DFT results

Calculations on orthorhombic TaO2I (Cmcm) with r²SCAN+rVV10 yield a volume of 19 Å^3/atom. Calculations on orthorhombic Cs2SnBi2 (Ibam) with HSE06 yield a calculated VBM–CBM gap of 0.9 eV. Calculations on BaCu4Ga4 (I4/m) with r2SCAN yield a net spin moment of 0.0 Bohr magnetons per atom. Calculations on monoclinic ZnSiSbAs (Cc) with r2SCAN yield a conduction-band effective mass of 0.23 m0. With r2SCAN, we obtain for orthorhombic KIrO3 (Cmcm) a net spin moment of 0.0 Bohr magnetons per atom. With r²SCAN+D4, we obtain for cubic RhAsTe (P2_13) a net spin moment of 0.0 Bohr magnetons per atom. Calculations on Li2Sn5 (P4/mbm) with r2SCAN yield a calculated VBM–CBM gap of 0.0 eV. Calculations on Cs2NaAlP2 (Ibam) with rev-vdW-DF2 yield a D_calc of 3.66 g/cm^3 and an E_hull (compound itself excluded from the hull) of -64 meV per atom. Calculations on rhombohedral NH4Cl3 (R3m) with evGW0 yield a calculated VBM–CBM gap of 5.7 eV. With r2SCAN, we obtain for cubic TiTa2Re (Fm-3m) an rms group velocity of electrons at the Fermi energy of 4.55 10⁵ m/s. With r2SCAN, we obtain for triclinic KCdGeAs2 (P-1) an ε_elec from r2SCAN of 9.01. With r2SCAN, we obtain for orthorhombic BaSn2Ge (Cmcm) a net spin moment of 0.0 Bohr magnetons per atom.